Computed values

Sc2ZrAuCu2Al3 (Amm2, No. 38) / DFT-r2SCAN / dimensionless electron–phonon coupling λel-ph: 0.414 / electronic mean free path ℓ at 300 K: 4.291 nm
Mo3W5 (Cmmm, No. 65) / DFT-PBEsol / dimensionless electron–phonon coupling λel-ph: 0.324 / electronic mean free path ℓ at 300 K: 14.93 nm
CuPdIn (C2/m, No. 12), in the PtPdIn lattice / DFT-PBEsol / dimensionless electron–phonon coupling λel-ph: 0.462 / electronic mean free path ℓ at 300 K: 8.253 nm
Ca3InO (Pm-3m), at 2 GPa / DFT-PBEsol (remark: doubtful) / dimensionless electron–phonon coupling λel-ph: 0.455
Li3Te (Pm-3m), on the lattice of Ag3Te / DFT-r2SCAN / dimensionless electron–phonon coupling λel-ph: 0.244 / electronic mean free path ℓ at 300 K: 11.76 nm
Ca2AgIn (Fm-3m, No. 225) / DFT-r2SCAN / dimensionless electron–phonon coupling λel-ph: 0.468 / electronic mean free path ℓ at 300 K: 6.364 nm
HfZrGa2 (Amm2) / DFT-r2SCAN / dimensionless electron–phonon coupling λel-ph: 0.309 / electronic mean free path ℓ at 300 K: 6.678 nm
W3Nb (Cmcm) / DFT-r2SCAN / dimensionless electron–phonon coupling λel-ph: 0.187 / electronic mean free path ℓ at 300 K: 24.01 nm
Hf2Nb2N3 (Imm2, No. 44) / DFT-r2SCAN / dimensionless electron–phonon coupling λel-ph: 0.675 / electronic mean free path ℓ at 300 K: 3.364 nm
CaCd3 (Pm-3m, No. 221) / DFT-PBEsol (remark: doubtful) / dimensionless electron–phonon coupling λel-ph: 0.729 / electronic mean free path ℓ at 300 K: 5.583 nm
Ni5Al3 (Cmmm, No. 65) / DFT-PBEsol / dimensionless electron–phonon coupling λel-ph: 0.141 / electronic mean free path ℓ at 300 K: 14.07 nm
Ti2MoGeSi5 (C2) / DFT-r2SCAN / dimensionless electron–phonon coupling λel-ph: 0.263 / electronic mean free path ℓ at 300 K: 13.49 nm